| Formula | Space group | Case | experiment | Theory | Remark | Result |
|---|---|---|---|---|---|---|
| W3Al8 | C2/m | (100)-oriented surface, 4.5-Å-thick slab | - | DFT-PBEsol | - | N(E) within ~0.2 eV of E_F 0.601 states/eV per atom |
| In2Ga2AlN5 | C2 | - | - | DFT-PBEsol | - | speed of sound (longitudinal, polycrystalline) 6.735 km/s; aggregate shear-wave velocity V_S 3.678 km/s; Debye characteristic temperature from elastic data 524.0 K |
| Hf6PdCu | C2/m | Cd_Cu defect, 1 out of 4 | - | DFT-PBEsol | - | N(E) within ~0.4 eV of E_F 0.833 states/eV per atom |
| W3Fe4Ga | Pmmm | - | - | DFT-r2SCAN | - | theoretical density 13.02 g/cm^3; mean nearest-neighbour distance 2.582 Å; unit-cell parameter a 3.040 Å; cell parameter along the b axis 4.231 Å; c lattice constant 8.373 Å; mean nearest-neighbour (NN) distance of tungsten for a coordination number of 8 2.598 Å |
| CsVO3 | Pbcm | (010)-oriented surface, 12.1-Å-thick slab | - | DFT-HSE06 | - | conduction band minimum below the vacuum level 2.47 eV |
| ScPdAuZn | F-43m | - | - | r2SCAN+D3(BJ) | - | enthalpy of formation -0.73 eV atom⁻¹ |
| Zr2VN2 | C2/m | (110)-oriented surface, 16.4-Å-thick slab | - | BEEF-vdW | - | workfunction 3.11 eV |
| NiCu3Al2 | P3m1 | Si_Al defect (site 3 of 4), with 6.25% silicon | - | r2SCAN+rVV10 | doubtful: the cells may be in different spin or electronic states, so their differences needn't come from the stated change | N(E) within ~0.4 eV of E_F 0.455 states/eV per atom; total spin magnetic moment of the cell 1.907 Bohr magnetons |
| Li6TaNb4VCo6Al6 | P1 | - | - | r2SCAN+rVV10 | - | enthalpy of formation -0.13 eV atom⁻¹ |
| CoSb2O6 | P-31m | (10-11)-oriented surface, 9.4-Å-thick slab | - | DFT-PBEsol | not the ground state | net spin moment 0.34 μB per atom |
| In2AlAs3 | P-3m1 | Vac_As (q = 0) defect (next to 6 In), pure-element reservoirs, 24-atom supercell | - | DFT-HSE06 | doubtful: it includes the strain energy of another functional's geometry | formation enthalpy 0.06 eV |
| BaPd4SnP2 | P4/mmm | - | - | DFT-r2SCAN | - | N(E) within ~0.4 eV of E_F 0.539 states/eV per atom |
| Sr5InGe2 | Fmmm | Vac_In (q = 0) defect, simulation box of 32 atoms | - | HSEsol | - | N(E) within ~0.4 eV of E_F 0.493 states/eV per atom |
| Cu2O | Cmcm | (100)-oriented surface, 3.7-Å-thick slab | Cu2O (Pn-3m): electron affinity 3.1 eV (approximate value) | HSE12s | - | conduction band minimum below the vacuum level 3.64 eV |
| V6IrAu | Pm-3 | - | - | SOGGA | - | N(E) within ~0.4 eV of E_F 1.062 states/eV per atom |
| Ca3Hf2TaN6 | C2/m | (100)-oriented surface, 6.9-Å-thick slab | - | DFT-HSE06 | doubtful: it includes the strain energy of another functional's geometry | γ_surf 1.14 J/m² |
| Ga2PSb | P3m1 | - | - | DFT-r2SCAN | - | enthalpy of formation -0.28 eV atom⁻¹ |
| HfZr2Ag | P4/mmm | - | - | SevenNet-0 (machine-learned potential) | doubtful: it relaxed to a cell whose proportions differ from the given one's by over 8% | elastic stiffness c44 30.18 GPa; Hill-averaged Poisson ratio 0.431; speed of sound (longitudinal, polycrystalline) 3.738 km/s; aggregate shear-wave velocity V_S 1.300 km/s; Debye characteristic temperature from elastic data 157.2 K |
| Be2Cu4SiGeSe8 | Imm2 | - | - | DFT-PBEsol | - | average volume per atom 19.7 Å3/atom |
| Sn2Ge3Te5 | Cm | Te_i (q = 0) defect, simulation box of 40 atoms | - | DFT-PBEsol | - | theoretical gap between the highest occupied and lowest unoccupied levels 0.000 eV |
| Hf3GeCN | P-3m1 | As_Ge defect, 1 out of 6 | - | TM | - | N(E) within ~0.4 eV of E_F 0.337 states/eV per atom |
| Ta3W2Mo | P4/mmm | (110)-oriented surface, 6.8-Å-thick slab | - | DFT-r2SCAN | - | γ_surf 3.09 J/m² |
| Ca5LaAg4Ga2 | P4/mmm | intermediate pair configuration | - | DFT-PBEsol | - | N(E) within ~0.4 eV of E_F 0.677 states/eV per atom |
| Ba2PtZn3Ga4 | P-4m2 | Ag_Pt defect, 1 out of 4 | - | r2SCAN+SOC | - | N(E) within ~0.4 eV of E_F 0.467 states/eV per atom |
| CaYIr | F-43m | (110)-oriented surface, 11.9-Å-thick slab | - | TASK | - | theoretical energy band gap 0.00 eV |
| Ga6PAs5 | C2 | - | - | DFT-r2SCAN | - | orientationally averaged effective hole mass (harmonic average) 0.139 m0 |
| YbCuBi | P63mc | - | - | DFT-HSE06 | doubtful | N(E) within ~0.2 eV of E_F 0.049 states/eV per atom |
| Mo3SnS6Se2 | P3m1 | - | - | DFT-r2SCAN | - | N(E) within ~0.4 eV of E_F 0.058 states/eV per atom |
| Sn5Ge5Si2 | Pm | - | - | revTPSS | - | N(E) within ~0.4 eV of E_F 0.071 states/eV per atom |
| Pt2GeSi2 | P21/m | - | - | TM | - | theoretical energy band gap 0.00 eV |
| TiW4Si10 | I4/mmm | Al_Si defect (site 5 of 5), with 5% aluminum | - | r2SCAN+SOC | - | N(E) within ~0.4 eV of E_F 0.215 states/eV per atom |
| MgCd3Sn2O6 | Pm | Vac_Sn (q = 0) defect (site 1 of 2), simulation box of 24 atoms | - | HSE06+D3 | - | average outward relaxation of the first-neighbor shell around the defect 0.223 Å; largest displacement magnitude among host-lattice atoms 0.585 Å |